First-principles data

At the DFT (PBEsol) level, Pt2BaAs (space group No. 122) shows a lowest optical-branch frequency at the BZ center (negative for an imaginary mode) of 12.43 1/cm.

According to DFT (PBEsol), Ca2Zn3Al (space group Cm) has a lowest optical-branch frequency at the BZ center (negative for an imaginary mode) of 86.74 1/cm.

According to PET-OMAD-S (machine-learned potential), ordered Ba0.5Sr0.5ZnSn (space group No. 164) has a lowest optical-branch frequency at the BZ center (negative for an imaginary mode) of 60.38 1/cm.

At the DFT (PBEsol) level, PdPtMg3 (space group No. 63) shows a lowest optical-branch frequency at the BZ center (negative for an imaginary mode) of 56.52 1/cm.

According to PET-OMat-S (machine-learned potential), Sn2Ga3FeSc3 (space group No. 189) has a lowest optical-branch frequency at the BZ center (negative for an imaginary mode) of 92.06 1/cm.

According to SevenNet-l3i5 (machine-learned potential), Al2Pt2Ba (space group No. 139) has a lowest optical-branch frequency at the BZ center (negative for an imaginary mode) of 72.05 1/cm.

At the MACE-MPA-0 (machine-learned potential) level, Al4CuNi (space group No. 164) shows a lowest optical-branch frequency at the BZ center (negative for an imaginary mode) of 59.87 1/cm.

According to AM05, SrBa2S3 (space group No. 164) has a lowest optical-branch frequency at the BZ center (negative for an imaginary mode) of 66.61 1/cm.

According to PET-OMat-S (machine-learned potential), AlPt2Ti (space group No. 123) has a lowest optical-branch frequency at the BZ center (negative for an imaginary mode) of 75.03 1/cm.

According to PET-OMat-S (machine-learned potential), Co4LaCaAs4 (space group No. 123) has a lowest optical-branch frequency at the BZ center (negative for an imaginary mode) of 60.22 1/cm.

According to DFT (PBEsol), ordered RhIn0.2Al0.8 (space group No. 123) has a lowest optical-branch frequency at the BZ center (negative for an imaginary mode) of 67.33 1/cm.

At the PET-OMAD-S (machine-learned potential) level, Sr2Ag2PBi (space group No. 156) shows a lowest optical-branch frequency at the BZ center (negative for an imaginary mode) of 32.98 1/cm.

According to MACE-MPA-0 (machine-learned potential), Ir2CoPt (space group R3m) has a lowest optical-branch frequency at the BZ center (negative for an imaginary mode) of 61.60 1/cm.

According to r2SCAN meta-GGA, CoScGe (space group No. 189) has a lowest optical-branch frequency at the BZ center (negative for an imaginary mode) of 86.77 1/cm.

According to DFT (PBEsol), NiPtCo3Fe5 (space group No. 99) has a lowest optical-branch frequency at the BZ center (negative for an imaginary mode) of 64.22 1/cm.

At the MACE-MPA-0 (machine-learned potential) level, ZnRh2Ca2 (space group No. 15) shows a lowest optical-branch frequency at the BZ center (negative for an imaginary mode) of 66.37 1/cm.